Computed values

1. amorphous InGaZnO4, O atom (neighbours Zn at 1.93 Å (which has 4 O), Zn at 1.97 Å (4 O), Zn at 2.10 Å (4 O), In at 2.10 Å (5 O); 2.32 Å from the defect) at an O vacancy holding one H (charge -1; as H on metal; the missing O was bonded to 1 Ga and 3 Zn; nearest metals Zn at 1.8 Å, Zn at 1.9 Å, Zn at 2.0 Å, Ga at 3.0 Å and In at 3.3 Å): LAK on r2SCAN geometries (remark: such values missed their lab check; a learned potential made the glass; it may ionize in a larger cell; metals trap two of the electrons, and in HSE06 such forms are almost never as stable as charge +1; the sign means little, as η is near 1) ¹⁷O quadrupole coupling C_Q (eQV_zz/h) -2.34 MHz, EFG asymmetry parameter η 0.99
2. perovskite-phase SrTiO3 with Ba occupying 3 of the Sr sites in 4 formula units, lowest arrangement found, (110) film at 0% biaxial strain, space group Pm: r2SCAN+rVV10 (remark: not checked against measurements; for one orientation of the dopants) ECoN(Sr) 11.7, greatest distance of any Sr atom from its ideal site 0.13 Å, mean distance between titanium and its coordinating neighbours 1.955 Å, minimum first-shell bond length R_min of Ti 1.872 Å, ECoN(Ti) 5.4, greatest distance of any Ti atom from its ideal site 0.17 Å
3. a-SiO2 terminated by OH at an areal density of 4.1 nm⁻², band of the bend of OH bonded to Si (3 modes per cell) at the reacting site after the step O-H* + HfCl4 → O-HfCl3* + HCl, cell covering 1.5 square nanometres: r2SCAN+rVV10 (remark: such values missed their lab check in r2SCAN+rVV10; one small patch, and a learned potential made the glass; the product may have lower forms) lowest harmonic normal-mode frequency within the band 870 1/cm, harmonic vibrational frequency of the band's highest mode 901 1/cm, band position in the harmonic approximation with the electric vector perpendicular to the surface 895 1/cm, band position (harmonic, electric vector parallel to the surface) 879 1/cm
4. gas-phase ion-pair formation e⁻ + AlH3(SMe2) → AlH2(SMe2)⁺ + H⁻ + e⁻: PBE0-D3(BJ)//ωB97X-D3(BJ) (remark: not checked against measurements) thermochemical onset at 0 K 8.45 eV
5. restructured amorphous Si3N4 surface bearing NH2 and NH following uptake of 1.7 HCl per nm², simulation cell with a 1.16 nm² cross-section parallel to the surface: r2SCAN+rVV10 (remark: a rebuilt layer, which a real surface needn't reach; one patch of a glass that a learned potential made) mean QTAIM (Bader) atomic charge in the starting surface, surface Si subsequently bonded to 1 added Cl 3.21 e, ⟨q_Bader⟩ after modification, surface Si coordinated by 1 added Cl 3.18 e, initial mean bond distance to back-bonded N neighbors, intact bonds, for surface Si that takes up 1 added Cl 1.705 Å, average backbond length to N after the modification for surface Si bound to 1 of the added Cl (intact backbonds only) 1.710 Å
6. RhCl(PF3)2(ads) on Si-precovered Rh(111) with an Si areal density of 10.2 × 10^14 cm⁻², 1.57 nm² of surface per periodic cell: r2SCAN+rVV10//rev-vdW-DF2 (remark: the same calculation in rev-vdW-DF2 missed its lab check on clean surfaces; an adsorbed state may be short-lived; it may split as it lands; the slab's lower magnetic state isn't used) binding energy to the surface (negative if bound) -4.26 eV
7. H3PO4-assisted hydrolysis of the Si–O bond in the SiO2 cluster model Si(OH)3-OSi(OH)F2 in aqueous solution, 3 additional explicit H₂O, etchant at 1 mol L⁻¹, associative reaction path: r2SCAN-D4/SMD//B3LYP-D4 (remark: this method missed its lab check; in ωB97M-V/SMD it lies below a neighboring minimum, so is no barrier from that side) Gibbs free energy of the first transition state (Si-O bond formation) relative to the separated reactants at 25 °C 33.1 kJ mol⁻¹, G_rel of the 2nd TS (H transfer, 25 °C, reference: reactants at infinite separation) 53.8 kJ mol⁻¹, ΔG(TS3, Si–O cleavage + H transfer) vs. separated reactants at 25 °C 50.4 kJ mol⁻¹
8. bilayer of α-In2Se3 (fourfold side up) on α-In2Se3 (fourfold side down) in AbBcA AcBbA stacking, biaxial strain ε = -1%, site order: bottom to top, uppercase = anion: HSE06-D3(BJ) on r2SCAN+rVV10 geometries (remark: not checked against measurements; a layer's own planes slip at some shifts, so it may keep its form only by symmetry; sensitive to the layer spacing, which this method didn't relax) relative energy ΔE (reference: AbBcA BaCcB stacking) 154.18 meV per unit cell
9. amorphous indium gallium zinc oxide with an atomic ratio of In:Ga:Zn = 5:1:3, O atom (neighbours Zn at 2.01 Å (which has 4 O), In at 2.17 Å (6 O), Zn at 2.34 Å (5 O), In at 2.43 Å (6 O), In at 2.48 Å (6 O)), quenched structure 2 without defects, reorganized into a lower-energy form, spectrum broadened by 1 eV, energy scale aligned using the measured ZnO peak: LAK with a full core hole on r2SCAN geometries (remark: not checked against measurements; a learned potential made the glass) oxygen K-edge photoabsorption cross section at peak 1 of 3 0.98 Mb, cross section at the 2nd of 3 maxima in the O K-edge NEXAFS 0.94 Mb, σ_peak (O K-edge XAS, peak 3 of 3) 0.36 Mb
10. bare Mo(110), bis(diethylamino)silane adsorbed on a full inhibitor layer of butanethiol (bound by BuSH → C4H9S* + ½ H2; 5.9 per nm²), 1.54 nm² cell, gas at 10 Pa: transition-state theory on rev-vdW-DF2//r2SCAN+rVV10 (remark: not checked against measurements; with estimated vibrations) log10 of the equilibrium fractional coverage by the intact molecule at 250 °C, ignoring reactions -11.3
11. Pt single atom + V_S(top) in free-standing 1H-TaS2 monolayer: RPBE on rev-vdW-DF2 geometries (remark: not checked against measurements; from below, a trap on the path costs more to leave) crossing barrier from the upper face to the lower face, with the landed adatom as initial state 2.87 eV, penetration barrier from below, relative to the landing site 1.13 eV
12. the gas-phase dissociative electron attachment e⁻ + ZnMe(SiH3) → Zn(SiH3)⁻ + CH3: CCSD(T)//ωB97X-D3(BJ) (remark: not checked against measurements) thermochemical onset at 0 K 1.79 eV
13. monoclinic (P21/c) ZrO2 with Y on 6.25% and Ga on 6.25% of cation sites and compensating vacancies on 3.12% of O sites, no applied stress, one SQS realization with cell contents Zr28Y2Ga2O62: hybrid DFT (HSE06) average low-frequency dielectric constant at constant strain 18.7, lowest principal static dielectric constant at constant strain 16.3, intermediate principal static dielectric constant (strain-clamped) 19.2, largest principal static relative permittivity ε^S 20.6
14. polar orthorhombic HfO2 (space group 29) with cation-site Er at 6.25% and compensating O vacancies on 1.56% of the O sublattice, (001) film, biaxial strain ε = 0%, one quasi-random cation arrangement in a Hf30Er2O63 cell: r2SCAN+rVV10 (remark: not checked against measurements) average low-frequency dielectric constant at constant strain 20.9, ε_zz^S (static, z along the film normal) 21.9, orientationally averaged ε_∞ 4.67, static dielectric constant along the long a axis at fixed strain 18.6, ε_22(0), electronic plus ionic, at fixed strain 22.2, κ along the polar axis c (static, fixed strain) 21.9
15. unpassivated W(110) surface, reaction aniline → NHPh* + H* (dissociative adsorption), cell cross-section 1.13 nm² parallel to the surface: rev-vdW-DF2//r2SCAN+rVV10 (remark: not checked against measurements) energy of adsorption before reaction, with negative values for bound states -3.20 eV, reaction energy ΔE, separated reactants → product -3.30 eV, energy change from the separated reactants to the product, at the best site located -3.72 eV
16. [Mn(NH3)(OH)(H2O)4]²⁺(aq), octahedral, S = 2: ωB97M-V/SMD//B3LYP-D4 with 12 explicit outer waters (remark: a structure keeps a stray imaginary mode) total outer-water charge (IAO) 0.46 e
17. tetragonal (P42/nmc) Hf0.5Zr0.5O2 co-doped with 9.38 at.% Al and 9.38 at.% P (cation basis), no applied stress, one SQS realization with cell contents Hf13Zr13Al3P3O64: r2SCAN+rVV10 (remark: the tetragonal cell is distorted, and is tetragonal only on average) ECN of P 4.0, average bond length l_av of P 1.555 Å, ECN of O 2.8, average bond length l_av of O 1.990 Å
18. hydrogen interstitial impurity at the Σ3 (112)[1-10] symmetric tilt grain boundary of CsCl-type NiAl, 1 solute atom per 0.80 nm²: DFT (PBEsol) (remark: not checked against measurements) interstitial segregation energy from bulk NiAl at the lowest-energy segregation site (negative if exothermic) -0.33 eV
19. α-Al2O3 [No. 167], C dopant on an Al site, charge state +2, total spin 1/2, approximate point group C1: r2SCAN on HSE06 geometries total spin-up minus spin-down population of the Al atoms -0.02 electrons, total spin-up minus spin-down population of the C atoms 0.00 electrons, total spin-up minus spin-down population of the O atoms 1.02 electrons
20. amorphous In-Ga-O with In:Ga = 1:2, Ga atom (bonded to 4 O and 1 H; to 5 O without the defect; 1.82 Å from the defect) at an O vacancy holding one H (charge +1; as H on metal; the missing O was bonded to 4 Ga; nearest metals Ga at 1.8 Å, Ga at 2.0 Å, Ga at 2.2 Å, Ga at 2.2 Å and Ga at 3.3 Å): LAK on r2SCAN geometries (remark: such values missed their lab check; a learned potential made the glass) C_Q(⁷¹Ga) -14.9 MHz
21. the aqueous conversion of [Ti(OH)4(H2O)2] (distorted octahedral, singlet) to [Ti(OH)4(H2O)] (trigonal bipyramidal, singlet), balanced by liquid water: r2SCAN-D4/SMD//B3LYP-D4 with no outer waters (remark: not checked against measurements) Gibbs energy change under standard-state conditions at 25 °C -11.7 kJ mol⁻¹
22. gaseous InC8F3H15NO, the monomer of In2(C6H9F3NO)2(Me)4 (C6H9F3NO has SMILES CC(C)(C)N=C([O-])C(F)(F)F), from the crystal with space group P21/c, 2 formula units per primitive cell, hypothetical packing copied from the Al analogue, an ordered model of a disordered crystal: rev-vdW-DF2 dipole moment 3.91 D
23. the gas-phase reaction BH2(NEt2) → BH3 + EtN=CHMe: ωB97M(2)//PBE0-D3(BJ) (remark: not checked against measurements; the saddle lies below the separated products) enthalpy of activation at 298 K (one step) 210.9 kJ mol⁻¹
24. B- and P-doped silica glass with B:P:Si = 3:2:14 (simulated as Si28B6P4O75), reaction B-O + HF → B-F + H-O of one molecule with one B-O bond, product of attack on B bonded to 3 O at one representative 1.36 Å bond, leaving O bonded to 1 B and 1 Si, 124° bond angle at that O: r2SCAN+rVV10 (remark: the glass is a bond-switching model; the attacked bond doesn't fully break) distance between the attacked B and the leaving O 1.69 Å, interatomic distance from the attacked B center to the F of the reacting molecule 1.38 Å, d(F_molecule–H_transferred) 3.00 Å, distance between the leaving O and the transferred H 0.97 Å
25. LaZn2Al2 [No. 139], geometry optimized at the r²SCAN level: r2SCAN + SOC Sharvin conductance per unit area through the (001) plane 0.357 ×10¹⁵ S/m², Sharvin conductance per unit area through the (100) plane 0.477 ×10¹⁵ S/m², Sharvin conductance per unit area through the (110) plane 0.445 ×10¹⁵ S/m², Sharvin conductance per unit area through the (101) plane 0.470 ×10¹⁵ S/m², Sharvin conductance per unit area through the (111) plane 0.442 ×10¹⁵ S/m²
26. F on O's site in amorphous In-Ga-Zn oxide (In:Ga:Zn = 1:3:2), at an O site originally bonded to Ga at 1.84 Å, Zn at 1.98 Å, Ga at 2.01 Å, Zn at 2.16 Å, Fermi level at the conduction band minimum, against ½F2 and ½O2: hybrid DFT (HSE06) (remark: a learned potential made the glass; not checked against measurements; one site in one model) defect formation energy, q = +1 -0.12 eV, defect formation energy, q = -1 0.93 eV
27. free-standing (101) slab of polar orthorhombic (Pca21) HfO2 with 8 cation layers, polar c axis, OH⁻ groups added to the positive face and H⁺ ions to the negative face, 1 of each per 36 Å² surface cell: r2SCAN on r2SCAN+rVV10 geometries (remark: not checked against measurements; sensitive to the arrangement of H) E_vac(P+ face) − E_vac(P− face) 0.20 eV
28. Si-I, defect pair of N at an interstitial site and a substitutional Sn atom, charge 0, spin 1/2, about Cs symmetry, nucleus: Si with 4 Si at 2.29 to 2.36 Å, 2.29 Å from the atom with the most spin, mean of 2 alike: r2SCAN on HSE06 geometries (remark: sensitive to the k-mesh) Voronoi atomic spin population ρ 0.024 electrons
29. TaC [No. 225], F at an interstitial site, F_C plus the kicked-out C atom, p_HF = p_H2 = 1 bar, competing compounds not considered: PBEsol on rescaled r2SCAN geometries (remark: not checked against measurements) log10 of the fluorine solubility (atoms per host atom) at 100 °C -79.5, log10 of the fluorine solubility (atoms per host atom) at 400 °C -45.6, log10 of the fluorine solubility (atoms per host atom) at 800 °C -29.8
30. CH2CCHCCH2 on Al/Sc-terminated Al3Sc(111): rev-vdW-DF2 adsorbate net charge from Bader charge analysis -2.72 e, ΔΦ_ads at an area of 1.16 nm² per adsorbate -0.23 eV, wavenumber of the stiffest harmonic adsorbate mode 3004 1/cm
31. the gas-phase dissociative ionization e⁻ + BMeBr2 → BBr2 + CH3⁺ + 2 e⁻: CCSD(T)//ωB97X-D3(BJ) (remark: not checked against measurements) thermochemical onset at 0 K 14.24 eV
32. H3PO4 attack on cluster-modeled low-k organosilicate (Si(CH3)2(OH)-OSiH3) in water with Si-O bond rupture, adduct-free direct pathway, 1 M etchant, 3 added explicit waters: PBE0-D3(BJ)/SMD//B3LYP-D4 (remark: this method missed its lab check; the change with temperature is unreliable) log10 of the per-bond transition state theory rate in s⁻¹ at 80 °C in 1 M etchant -2.7, log10 of the per-bond transition state theory rate in s⁻¹ at 160 °C in 1 M etchant -1.9